initially clean rutile SnO₂(110) slab after H adsorption to 3.1 H per nm², periodic surface cell, 1.29 nm² in area by RPBE//r2SCAN+rVV10 (remark: a rebuilt layer, which a real surface needn't reach; electrons probably enter the slab's conduction band, so it's sensitive to the cell and method; sensitive to the slab's thickness) → change in the vacuum level from the unmodified surface, with potentials aligned deep in the slab -1.72 eV
sinoite (Si₂N₂O), bismuth-on-silicon substitution, lowest-energy structure taken separately for each charge by HSE06 (remark: a doubtful state; not checked against measurements) → (0/1−) defect level above the top of the valence band 2.48 eV, d(ET − EV)/dp, 0/-1 level 27 meV/GPa, linear pressure coefficient of E_CBM − ε(0/-1) 31 meV/GPa
Pd2Si [P-62m], Mn migration by the vacancy mechanism, on Pd's site, paired with a vacancy of Pd, rich limits set by the pure elements or spontaneous vacancies, ignoring other compounds by r2SCAN (remark: this method missed its lab check; diffusion in real samples may be far faster) → activation energy of diffusion with equilibrium vacancies, Pd-rich 2.68 eV, activation energy of diffusion with equilibrium vacancies, Si-rich 1.64 eV
indium zinc oxide (amorphous, 1 In per 5 Zn), In atom (bonded to 4 O; 3.19 Å from the defect) at interstitial H (charge -1; as H on metal; nearest metals In at 1.8 Å, Zn at 2.7 Å, In at 2.8 Å, Zn at 2.9 Å and Zn at 2.9 Å) by HSE06 on r2SCAN geometries (remark: such values missed their lab check, which had only other elements; a learned potential made the glass; usually not the lowest form at this charge; includes a lasting rearrangement of the glass) → ¹¹⁵In nuclear quadrupole coupling constant (C_Q) -177 MHz
ZrO₂ (polar orthorhombic Pca2₁) doped with Nd on 6.25% of the cation sublattice and charge-balanced by vacancies on 1.56% of O sites, in-plane lattice fixed to the polar phase's (111) plane at 0% biaxial strain, most stable orientation of this phase, one Zr₃₀Nd₂O₆₃ special quasirandom structure by LDA (remark: not checked against measurements) → smallest pseudocubic lattice constant 5.040 Å, bpc (apc ≤ bpc ≤ cpc) 5.075 Å, longest pseudocubic lattice constant 5.228 Å
Al₂Au [Fm3̄m], isolated [100] wire in vacuum, 0.96 nm in diameter,, Al₁₆Au₈ per period, 24 atoms in total by PBEsol + non-self-consistent spin-orbit coupling on rescaled r2SCAN geometries → g(EF), electronic density of states per atom at the Fermi level 0.253 states/(eV atom)
Zn2SnO4 (P4122) with Ce on 12.5% of the Zn sites (3.1×10²¹ cm⁻³), periodic array of neutral dopants, site beside 4 O, at the undoped r2SCAN lattice, no spin-orbit coupling by TASK on r2SCAN geometries (remark: not checked against measurements) → v_doped/v_undoped (band velocity at the Fermi surface, supercell folding corrected) 0.97, fraction of spectral weight remaining in the unfolded band at the Fermi surface (FS) 78 %, fraction of the band's weight on cerium at the Fermi surface 8.7 %, site-projected band weight at the Fermi surface (replaced atom, before doping) 3.1 %
Se-substituted InGaZnO₄ (R3m, 11.1% of the Ga sublattice, 1.4×10²¹ cm⁻³), crystal with separate Ga and Zn layers, neutral dopants in a periodic supercell, undoped r2SCAN lattice parameters, Cs site symmetry, without SOC by LAK on r2SCAN geometries (remark: not checked against measurements; another form is close in energy, and other methods may prefer it) → doping-induced energy shift of the lowest VBM sublevel, minority spin -0.168 eV, host VBM character of the lowest VBM-derived minority-spin level 7 %, doping-induced shift of the second-lowest level of the split valence band edge (minority spin) -0.004 eV, VBM spectral weight in the second lowest of its split levels (minority spin) 81 %
low-cristobalite SiO₂(101) (single-silanol coverage: 4.9 nm⁻²), band of the bend of CH bonded to two C and Ru (mixed with the C-C stretch of CH bonded to two C and Ru; the 3rd highest in wavenumber of 5 such; 2 modes per cell) at the reacting site before the step O-Ru(C5H5)* + HCOOH → O-Ru(O2CH)* + CpH (earlier: RuCp2 binds at O-H and loses Cp as CpH), computational cell 1.6 nm² in area by rev-vdW-DF2 (remark: not checked against measurements) → infrared intensity I⊥ (per cell, field perpendicular to the surface plane) 1.6 km/mol
CH₄/SrO-terminated tetragonal SrTiO₃(001) (clean), adsorbed without dissociation, 0.83/nm² by r2SCAN+rVV10 (remark: the real surface's reconstruction is left out) → min. d(C–Sr), adsorbate C to surface Sr 3.10 Å, largest C-H bond length change, adsorbed minus free molecule 0.007 Å
zinc-blende InP [F-43m], Cd on In's site, in its lowest form at each charge by DD-r2SCAN → principal value of the isotropic elastic dipole tensor, P, for q = -1 and EF = E_VBM (positive = expansive) -0.2 eV
monoclinic HfO₂, yttrium-on-hafnium substitution complexed with the lithium interstitial, charge +1, spin 1/2, about C1 symmetry, nucleus: O with 3 Hf at 2.03 to 2.18 Å, 2.75 Å from the atom with the most spin by r2SCAN on HSE06 geometries (remark: a lower, rearranged state exists) → site spin magnetisation (Voronoi-cell integration) 0.063 electrons